First-principles data

AuPd6Zn in #123
functional: r2SCAN meta-GGA
real relative permittivity (n² − k²) at 633 nm: -10
imaginary permittivity ε″ at 633 nm: 18